Computed values

Ca4 Ge1 O20 Si3 Ti4 (space group P1) by r²SCAN => largest linear electro-optic coefficient 41.5 pm/V, (n³r)_max 421 pm/V, maximum n³r/ε with ε along the applied field 4.72 pm/V